| Formula | Case | Functional | Remark | Quadrupole coupling C_Q of ²H [MHz] | Field-gradient asymmetry η |
|---|---|---|---|---|---|
| a-InGaZnO4 model prepared by cooling at 270 K/ps | H atom (neighbours Zn at 1.59 Å (which has 3 O), In at 1.83 Å (5 O); nearest O at 2.53 and 2.58 Å) at interstitial H (charge -1; as H on metal; nearest metals Zn at 1.6 Å, In at 1.8 Å, Zn at 3.0 Å, Ga at 3.2 Å and In at 3.3 Å) | HSE06 on r2SCAN geometries | such values missed their lab check, which had only other elements; a learned potential made the glass; usually not the lowest form at this charge; includes a lasting rearrangement of the glass | 0.094 | 0.15 |